scalar-relativistic ωB97M-V predicts that an isolated system of one neutral iron atom and one neutral gallium atom (lowest electronic state found, relative to the separate atoms) (remark: not checked against measurements) has an energy relative to the separated atoms at R = 0.6 Å of 678.8 eV, an energy relative to the separated atoms at R = 0.7 Å of 401.2 eV, an energy relative to the separated atoms at R = 0.8 Å of 246.7 eV, an energy relative to the separated atoms at R = 0.9 Å of 151.8 eV, an energy relative to the separated atoms at R = 1 Å of 93.89 eV and an energy relative to the separated atoms at R = 1.1 Å of 59.07 eV. a collision-limit estimate on ωB97M-V//PBE0-D3(BJ) gives the gas-phase reaction Ge(CH2tBu)Cl3 → GeCl3 + CH2tBu (remark: not checked against measurements) a log10 of an upper bound on the high-pressure rate constant in s⁻¹ at 200 °C of -14.9, a log10 of an upper bound on the high-pressure rate constant in s⁻¹ at 300 °C of -8.8 and a log10 of an upper bound on the high-pressure rate constant in s⁻¹ at 400 °C of -4.4. HSE06 gives nitrogen incorporated in place of oxygen in the amorphous InGaZnO4 network (at an O site originally bonded to In at 2.06 Å, Zn at 2.16 Å, In at 2.21 Å, In at 2.24 Å) (remark: a learned potential made the glass; not checked against measurements, and a related check on crystals missed; a single hole may be bound too weakly; one site in one model; includes a lasting rearrangement of the glass) an E_CBM - E(1-/0) of 1.07 eV and an E(1-/0) - E_VBM of 1.50 eV. r²SCAN+rVV10 gives the band of the bend of NH bonded to Al and Mo (mixed with the antisymmetric Mo-O stretch of O bonded to Mo; one mode per cell) at the reacting site after the step N-H* + MoO2Cl2 → N-MoO2Cl* + HCl on AlN(10-10), with one NH2 on each top Al and one H on each top N (0.9 nm² cell) (remark: the product may have lower forms) a wave number (harmonic) of 1020 cm⁻¹. transition-state theory on optB88-vdW//r²SCAN+rVV10 predicts that the reaction N-H* + MoO2Cl2 → N-MoO2Cl* + HCl at a full inhibitor layer of benzoic acid (bound by PhCOOH + NH2* → C7H5O2* + NH3; 4.3 per nm²) on amorphous Si3N4 with 4.3 NH2 and 4.3 NH per nm² (1.16 nm² cell, gas at 10 Pa) (remark: not checked against measurements; an unconfirmed saddle; its edge-sharing tetrahedra may be unusually reactive; one patch of a glass that a learned potential made; the slab has a lower form; with estimated vibrations) has an Ea(from adsorbed state, 400 °C) in the Arrhenius rate law of 2.47 eV, a log10 of the rate constant from the adsorbed state in s⁻¹ at 400 °C of -6.1 and a log10 of the reaction probability at 400 °C of -19.8. r²SCAN+rVV10 gives adsorption system of SnI4 on hydroxylated Al2O3(0001) (α phase), 15.3 bridging OH nm^-2 (coverage 0.73 per nm², intact) a smallest H-acceptor separation among surface-donated O-H···I hydrogen bonds of 2.79 Å and a maximum adsorption-induced I–Sn bond length change of 0.011 Å. PBE0-D3(BJ) predicts that the gas-phase reaction Si(OMe)3(Me-amd) → Si(OMe)3 + Me-amd (Me-amd: N,N'-dimethylacetamidinato) has a shortest Si-N distance to the leaving ligand in the reactant of 1.750 Å, a maximum Si-N distance to the leaving ligand in the reactant of 2.677 Å, a summed Wiberg-Mayer bond order to the departing ligand of 0.81, a relaxed bond stiffness (inverse compliance) of the bond being cleaved of 366 N/m, a net Bader charge on the leaving group in the reactant of -0.76 e and a De to unrelaxed fragments of 461 kJ mol⁻¹. r²SCAN + T-matrix and Boltzmann transport gives Li on Si's site in 4H-SiC [P63mc] (4H polytype, quasi-cubic (k) Si site, neutral, 3 unpaired electrons, averaged over directions) (remark: this method missed its lab check; leaves out scattering by the defect's spin or reorientation; the change in the bonds probably reaches beyond the atoms calculated) a lattice heat conductivity for 1 × 10¹⁷ defects per cubic centimetre at room temperature of 428 W/m·K, a lattice thermal conductivity (LTC) with 1 × 10^18 defects/cm^3 at room temperature of 418 W/m·K, a lattice thermal conductivity at room temperature for a defect concentration of 1 × 10¹⁹ cm⁻³ of 353 W/m·K and a lattice thermal conductivity κL (300 K, 1e20 defects/cm³) of 191 W/m·K. ωB97X-D3(BJ) gives gaseous SiMe3(vinyl) (name: vinyltrimethylsilane) a Hirshfeld charge on Si of 0.39 e, a Hirshfeld group charge of each methyl ligand of -0.09 e and a sum of Hirshfeld atomic charges over the vinyl group of -0.11 e. ωB97M-V//ωB97X-D3(BJ) gives gaseous Ru(CO)2⁺ (doublet, cation of: dicarbonylruthenium) a ΔE_elec (quartet − doublet) of 0.28 eV. optB88-vdW//rev-vdW-DF2 predicts that CH2NH2 adsorbed on the N/Ti termination of TiN(100) (remark: the same calculation in rev-vdW-DF2 missed its lab check) has a formation energy relative to CH4(g), NH3(g) and H2(g) of 0.75 eV. rev-vdW-DF2//r²SCAN+rVV10 predicts that the etch step (*O)SiF3 + MeOH(g) → *OH + SiF3(OCH3)(g) (MeOH breaking the last Si-O back bond; once the site has reacted with 2 HF) on α-cristobalite SiO2(101) with 4.9 single silanols per nm² (1.63 nm² cell) (remark: r2SCAN+rVV10 missed its lab check on barriers; a higher saddle may lie on the way; the saddle covers only a later part of the step) has an activation energy from the adsorbed state of 1.23 eV and a transition-state energy relative to the separated reactants of 0.50 eV. PBE0-D3(BJ)//ωB97X-D3(BJ) gives dissociative electron ionisation of an isolated CoHF2 molecule into CoF2⁺, atomic hydrogen and 2 outgoing electrons (remark: not checked against measurements) a thermochemical reaction threshold ΔE(0 K) of 12.19 eV. transition-state theory on rev-vdW-DF2//r²SCAN+rVV10 gives H2O adsorbed on a full inhibitor layer of benzotriazole (bound by benzotriazole → C6H4N3* + ½ H2; 4.7 per nm²) on Cu(111) (clean surface) (1.48 nm² cell, gas at 10 Pa) (remark: r2SCAN+rVV10 missed its lab check on layers' densities and losses; includes a rearrangement of the surface) a base-10 logarithm of the equilibrium fractional coverage of the intact adsorbate at 250 °C, without reactions of -9.7. r²SCAN+rVV10 gives a substrate-free Hf0.5Zr0.5O2 film 5 cation layers thick, cut parallel to the (-111) plane of the monoclinic P21/c crystal (Hf and Zr in alternate planes, with 2 H2O taken up on each face per 44 Å² cell) (remark: not checked against measurements; sensitive to the arrangement of H) an average cation–OH bond length for OH coordinated to 2 cations on the higher-vacuum-level face of 2.20 Å, an average net Bader charge of OH with 2 cation neighbors at the higher-vacuum-level surface of -0.69 e, an avg. bond length of H2O bound to 1 cation (higher-E_vac face) of 2.31 Å and an average H2O Bader charge on the termination with the higher vacuum level (species bound to 1 cation) of 0.01 e. r2SCAN gives C [Fd-3m] (under a constant hydrostatic tension of 2 GPa, in tension along [100], other stresses relaxed, stress and strain counted from the hydrostatic state) a true tensile stress at 1% strain of 10.7 GPa, a true tensile stress at 2.5% strain of 26.5 GPa, a true tensile stress at 5% strain of 51.7 GPa, a true tensile stress at 7.5% strain of 75.3 GPa, a true tensile stress at 10% strain of 97.2 GPa and a true tensile stress at 12.5% strain of 117.5 GPa. RPBE//rev-vdW-DF2 gives the dissociation of SiBrN(CH3)2* into SiN(CH3)2* and Br* on the Si-terminated TiSi(210) surface (lattice parameters b < c < a) a barrier height from the adsorbed reactant to the transition state of 0.08 eV. harmonic transition-state theory on r²SCAN+rVV10//rev-vdW-DF2 predicts that the H-transfer step from adsorbed CH3C(O)O to the Rh(211) surface, CH3C(O)O* → CH2C(O)O* + H* (remark: the same calculation in rev-vdW-DF2 missed its lab check on barriers; the slab's lower magnetic state isn't used) has a log10(kf/s⁻¹) at 200 °C of 2.4, a log10(kf/s⁻¹) at 300 °C of 4.0, a log10(kf/s⁻¹) at 400 °C of 5.2 and a log10 of the reverse rate coefficient in s⁻¹ per surface site at 300 °C, for unit coverages of the reacting species of 5.6. transition-state theory on PBE0-D3(BJ) gives the gas-phase reaction Ta(OMe)5 + H2 → TaH(OMe)4 + MeOH (remark: not checked against measurements; the saddle lies below the separated products) a log10 of the pseudo-first-order rate coefficient (s⁻¹) at 200 °C under 100 Pa of the co-reactant of -7.6, a log10 of the pseudo-first-order rate coefficient (s⁻¹) at 300 °C under 100 Pa of the co-reactant of -5.7 and a log10 of the pseudo-first-order rate coefficient (s⁻¹) at 400 °C under 100 Pa of the co-reactant of -4.4. ωB97M-V//ωB97X-D3(BJ) gives the gas-phase dissociation ClO3F⁺ → ClO2F⁺ (as loosely held pieces) + O (remark: not checked against measurements) a dissociation energy at 0 K of 1.76 eV. r²SCAN+rVV10 with PBEsol's Born charges and ε∞ gives SrTiO3 with the perovskite structure ((111) film at +0.5% biaxial strain, space group Cc, pseudocubic axes a ≤ b ≤ c, single domain at 0 K and fixed strain) (remark: this method missed its lab check; functionals disagree on how polar it is; seems to include a switch that may be irreversible; the cell is polar, so this may be a frozen ferroelectric's response; its symmetry isn't settled; omits the quantum motion that keeps real SrTiO3 non-polar) an out-of-plane differential permittivity averaged over fields from −1 to +1 MV/cm of 320, an out-of-plane induced polarization at 1 MV/cm (stiffer sense) of 23.10 μC/cm2 and an energy density ∫E dP on charging to 1 MV/cm in the stiffer of the two out-of-plane directions of 5.14 J/cm³. RPBE gives GaN (gallium nitride) [P63mc] (wurtzite structure, in biaxial tension in (11-20), equal strains in the plane, free along its normal) (remark: past the first instability in r2SCAN) a true stress averaged over the two in-plane directions at ε_biax = 14% of 27.1 GPa, a true stress averaged over the two in-plane directions at ε_biax = 16% of 26.9 GPa and a true stress averaged over the two in-plane directions at ε_biax = 18% of 25.6 GPa. harmonic transition-state theory on rev-vdW-DF2 gives the splitting of adsorbed O2 into 2 adsorbed oxygen atoms on the silicon-terminated (112) face of tetragonal MoSi2 already carrying 7.3 oxygen atoms per square nanometer (1.24 nm² cell) (remark: this method missed its lab check on clean surfaces' barriers; the surface itself rearranges; the layer rearranges into a lower form than its reference; an adsorbed state may be short-lived; it may split as it lands; the layer has a lower arrangement that the search missed; counts from the reactant's rearranged layer; the top may be too high, as its layer is in a higher form than the reactant's; may include a further rebuilding of the surface) a log10(kf/s⁻¹) at 200 °C of 7.7, a log10(kf/s⁻¹) at 300 °C of 8.7 and a log10(kf/s⁻¹) at 400 °C of 9.4. PBE0-D3(BJ)//ωB97X-D3(BJ) gives gaseous Sn(OAc)2 (name: bis(acetato)tin) (remark: not checked against measurements) a vertical IE of 9.04 eV, an adiabatic IE of 8.60 eV, an EA (adiabatic, to the rearranged anion) of 0.76 eV and a vertical electron detachment energy of the rearranged anion of 1.78 eV. HSE06 predicts that interstitial O in a stack of monoclinic HfO2(001) sandwiched between TiN(111) electrodes (0.9 Å from the electrode's outer plane at interface 1, 6.3×10¹³ per cm²) (remark: one site in one model) has an electrons donated by the defect to the electrode (Bader) of -0.86 and a Bader charge of the O atom of -1.38 e. r²SCAN+rVV10 gives H2 on a Si(100)-(2×1) slab whose dimers each hold one OH and one H, with all OH on the same side of the row (coverage 0.85 per nm², intact) a sum of the net atomic Bader charges over the adsorbate of 0.00 e and a vacuum level shift upon adsorption of -0.02 eV. PBE0-D3(BJ)/SMD//B3LYP-D4 gives the Si–N bond-breaking reaction between H3PO4 and Si(NH2)3-N(SiH3)2 (silicon nitride in the cluster approximation) under aqueous conditions (3 further explicit waters, etchant at 1 mol/L, associative path) (remark: this method missed its lab check) a relative Gibbs energy of the post-reaction complex (25 °C, separated reactants as zero) of -101.2 kJ mol⁻¹. ωB97M-V//ωB97X-D3(BJ) gives the gas-phase dissociation ZnMe(CH2SiMe3) → ZnMe + CH2SiMe3 (remark: not checked against measurements) a bond dissociation energy at 0 K of 3.21 eV. r2SCAN gives an O vacancy with added NH near the interface of amorphous Al2O3 on amorphous InGaZnO4 (0.7 Å into the amorphous InGaZnO4 from interface 2) (remark: one site in one model; the passivant doesn't stay bonded at the defect; this method missed its lab check) an O-H bond length, charge state +2 of 0.997 Å, a harmonic O-H bond-stretching frequency, q = +2 of 3070 cm⁻¹, an anharmonic O-H stretch LVM frequency, charge state +2 of 2653 cm⁻¹, a harmonic O-D stretch wavenumber at charge state +2 of 2235 cm⁻¹ and an anharmonic O–D stretching-mode wavenumber (q = +2) of 2022 cm⁻¹. DD-PBE0 on HSE06 geometries predicts that a missing Ga atom (v_{Ga}) in monoclinic gallium oxide (charge 0, spin 1/2, on the Ga site with 4 O at a mean 1.84 Å, about C1 symmetry, nucleus: Ga with 6 O at 1.92 to 2.20 Å, 2.2 Å from the atom with the most spin) (remark: this charge is never the stable one; the isotropic part lacks core polarization) has an A_iso(⁶⁹Ga) of -17.8 MHz and an axial hyperfine coupling constant b of ⁶⁹Ga (with A∥ = a + 2b) of 0.65 MHz. r²SCAN+SOC + Boltzmann transport with a constant relaxation time predicts that η-AuSn4 [Ccce] (r2SCAN structure, axes c < a < b) (remark: the same calculation in r2SCAN missed its lab check on Hall coefficients for a constant mean free path) has an initial slope dρ_H/dB of the ordinary Hall resistivity for B ∥ a at 295 K (negative if electron-like) of 2.19 ×10⁻¹⁰ m³/C, a low-field Hall coefficient R0 for H ∥ b at T = 295 K of -3.31 ×10⁻¹⁰ m³/C, a normal Hall coefficient at 295 K in a weak magnetic field parallel to c (negative for n-type conduction) of -0.691 ×10⁻¹⁰ m³/C and a direction-averaged ordinary low-field Hall coefficient RH at 295 K (negative for electrons) of -0.606 ×10⁻¹⁰ m³/C. r²SCAN+rVV10 predicts that a freestanding anatase-phase (I41/amd) TiO2 nanosheet with (001) faces and 6 cation layers (2×2 cell, with 1 NH3 taken up on each face per 57 Å² cell) (remark: not checked against measurements; sensitive to the arrangement of H; the k-mesh can miss a band edge) has an average ionization potential of the two surfaces of 7.50 eV, an electron affinity χ (two-surface average) of 5.48 eV and a calculated Eg (counting any surface states) of 2.02 eV.